We ran PET-MAD-S 1.6 (machine-learned potential) on monoclinic Sr2CuPd (space group Cm, No. 8) and found that its energy of mixing from SrCu and SrPd in the R-3m structure is -68.64 meV/atom.